vdW-DF-cx gives Hg substituting for In in Ca2PdIn [P4/mmm] (1 in 8) a near-Fermi-level density of states (DOS, window half-width ≈ 0.4 eV) of 0.521 states/eV per atom.
DFT (PBEsol) gives a substitutional ruthenium impurity at the cobalt site (13-fold site) in tetragonal Ti5Co4Pd [P4/mmm] (1 in 16) a cell length a of 2.922 angstrom, a length of lattice vector c of 15.55 angstrom, an avg. dopant–NN distance (13 neighbors) of 2.730 angstrom and a change in cell volume per atom of 0.538 %.
DFT-LDA predicts that the (110) surface of SrZrPd2 [P4/mmm] (9.6 Å film) (remark: doubtful: it includes the strain energy of another functional's geometry) has a surface energy per unit area of 1.18 J/m2.
HISS predicts that the (0 0 1) orthorhombic CaIrGa4 surface [Pmma] (20.7 Å film) (remark: doubtful: it includes the strain energy of another functional's geometry) has a surface energy per unit area of 1.15 J/m2.